First-principles data

Task: estimate the DD-RSH-CAM result for a lanthanum-for-aluminum substitution (LaAl) in Al8SbAs7 (F-43m, no. 216) (an ordered alloy, on the 16e site with 4 As neighbours at a mean 2.48 Å).
Answer: distance from the La atom to its nearest neighbour, As (charge 0) 2.82 Å and displacement of the La atom from the lattice site (charge 0) 0.81 Å